Simulation summary

## Ti2Rh6B [Fm-3m]
HISS results
near-Fermi-level density of states (DOS, window half-width ≈ 0.2 eV): 0.400 states/eV per atom

## CaPdMnGe2 [I-4m2], (100) surface, 6.2 Å film
HSE06 results
near-Fermi-level density of states (DOS, window half-width ≈ 0.2 eV): 0.307 states/eV per atom
spin polarization P close to the Fermi level: 44.27 %
max. atomic spin moment m_s: 4.197 μ_B

## ZrNbCAs (11-20) surface [P-3m1], 5.0 Å thick film
HSE12s results
near-Fermi-level density of states (DOS, window half-width ≈ 0.2 eV): 0.452 states/eV per atom

## PdNiSn4 (0 1 0) surface [P21/c], 7.0 Å thick film
r2SCAN results
remark: doubtful: the cells may differ in a second way, such as a distortion that only some of them made, so their differences needn't come from the stated change
near-Fermi-level density of states (DOS, window half-width ≈ 0.2 eV): 0.279 states/eV per atom

## TiPt2Cu (1 1 0) surface [P4/mmm], 6.8 Å thick film
TM results
near-Fermi-level density of states (DOS, window half-width ≈ 0.2 eV): 0.431 states/eV per atom

## ScAl2Si (1 0 0) surface [I-4m2], 5.8 Å thick film
r2SCAN+D3(BJ) results
near-Fermi-level density of states (DOS, window half-width ≈ 0.2 eV): 0.619 states/eV per atom

## PdAuIn2 (1 1 0) surface [Fm-3m], 7.0 Å thick film
rev-vdW-DF2 results
near-Fermi-level density of states (DOS, window half-width ≈ 0.2 eV): 0.331 states/eV per atom

## Ti2Ni3 (0 0 1) surface [Cmcm], 8.5 Å thick film
r2SCAN+rVV10 results
near-Fermi-level density of states (DOS, window half-width ≈ 0.2 eV): 0.774 states/eV per atom

## PdNi, (001) film, approx. thickness: 9 Å, orientation: {311} (parent cubic basis), substitution: Cu for outermost Pd
PBEsol results
near-Fermi-level density of states (DOS, window half-width ≈ 0.2 eV): 1.471 states/eV per atom
spin polarization P close to the Fermi level: -73.97 %
max. atomic spin moment m_s: 0.617 μ_B

## MoPt2Si2Ge (0 1 0) surface [Pmc21], 9.3 Å thick film
PBEsol results
near-Fermi-level density of states (DOS, window half-width ≈ 0.2 eV): 0.526 states/eV per atom

## Ru2Rh3Pt4 (1 0 0) surface [C2/m], 16.4 Å thick film
HSEsol results
near-Fermi-level density of states (DOS, window half-width ≈ 0.2 eV): 0.913 states/eV per atom

## Sc4FeCo3, (100) film, about 9 Å thick ({110} on the underlying cubic axes), with Ru for the outermost Co
r2SCAN results
near-Fermi-level density of states (DOS, window half-width ≈ 0.2 eV): 0.571 states/eV per atom
spin polarization P close to the Fermi level: -16.63 %
max. atomic spin moment m_s: 2.464 μ_B

## PtPd8Zn2 (1 0 0) surface [C2/m], 6.7 Å thick film
r2SCAN results
near-Fermi-level density of states (DOS, window half-width ≈ 0.2 eV): 1.089 states/eV per atom

## W2IrRh (1 1 0) surface [P4/mmm], 3.9 Å thick film
PBEsol results
remark: doubtful
near-Fermi-level density of states (DOS, window half-width ≈ 0.2 eV): 0.912 states/eV per atom

## CoCu2 (11-20) surface [P-6m2], 6.2 Å thick film
PBEsol results
near-Fermi-level density of states (DOS, window half-width ≈ 0.2 eV): 0.872 states/eV per atom
spin polarization P close to the Fermi level: -57.82 %
max. atomic spin moment m_s: 1.834 μ_B

## PtIn2, (101) film, about 11 Å thick, with Cd for the outermost In
HSE06 results
near-Fermi-level density of states (DOS, window half-width ≈ 0.2 eV): 0.409 states/eV per atom

## La2Ni2Zn [Immm], (100) surface, 4.3 Å film
r2SCAN results
near-Fermi-level density of states (DOS, window half-width ≈ 0.2 eV): 1.169 states/eV per atom

## Ti3Ge [Cmcm], (010) surface, 9.1 Å film
r2SCAN results
near-Fermi-level density of states (DOS, window half-width ≈ 0.2 eV): 0.962 states/eV per atom

## BaPdGe (0 0 1) surface [P213], 13.5 Å thick film
WC results
near-Fermi-level density of states (DOS, window half-width ≈ 0.2 eV): 0.497 states/eV per atom

## TiNb3 (1 1 0) surface [Fm-3m], 9.2 Å thick film
HSE06 results
near-Fermi-level density of states (DOS, window half-width ≈ 0.2 eV): 1.133 states/eV per atom

## Sr2FeReO6 (1 0 0) surface [I4/m], 5.5 Å thick film
PBEsol results
near-Fermi-level density of states (DOS, window half-width ≈ 0.2 eV): 0.295 states/eV per atom
spin polarization P close to the Fermi level: -96.70 %
max. atomic spin moment m_s: 2.825 μ_B

## Sr5CaZn4 [P4/mmm]
BEEF-vdW results
near-Fermi-level density of states (DOS, window half-width ≈ 0.2 eV): 0.832 states/eV per atom

## ScHfN [P3m1], (11-20) surface, 6.4 Å film
r2SCAN+SOC results
near-Fermi-level density of states (DOS, window half-width ≈ 0.2 eV): 0.847 states/eV per atom

## Nb2PdSi2 [P4/mbm], (100) surface, 12.8 Å film
HSE06 results
near-Fermi-level density of states (DOS, window half-width ≈ 0.2 eV): 0.436 states/eV per atom

## NbPdSi (10-10) surface [P-62m], 14.8 Å thick film
r2SCAN results
near-Fermi-level density of states (DOS, window half-width ≈ 0.2 eV): 0.638 states/eV per atom

## Ni2GaGe2 (1 0 0) surface [Pmmn], 4.0 Å thick film
HISS+SOC results
near-Fermi-level density of states (DOS, window half-width ≈ 0.2 eV): 0.355 states/eV per atom

## Nb2CSSe [P3m1]
r2SCAN+rVV10 results
near-Fermi-level density of states (DOS, window half-width ≈ 0.2 eV): 0.225 states/eV per atom

## La4Ag2O [I4/mmm]
r2SCAN results
near-Fermi-level density of states (DOS, window half-width ≈ 0.2 eV): 0.828 states/eV per atom

## Ti2NbC2N [I4mm]
r2SCAN+rVV10 results
near-Fermi-level density of states (DOS, window half-width ≈ 0.2 eV): 0.339 states/eV per atom

## Mg3Pr [Fm-3m]
r2SCAN results
remark: doubtful
near-Fermi-level density of states (DOS, window half-width ≈ 0.2 eV): 2.241 states/eV per atom
average v_F: 1.267 10⁵ m/s
spin polarization P close to the Fermi level: 84.98 %

## Sb3Te2 [R-3m], (11-20) surface, 10.5 Å film
r2SCAN results
near-Fermi-level density of states (DOS, window half-width ≈ 0.2 eV): 0.382 states/eV per atom

## Ta2VC2 (11-20) surface [R-3m], 4.6 Å thick film
r2SCAN results
near-Fermi-level density of states (DOS, window half-width ≈ 0.2 eV): 0.735 states/eV per atom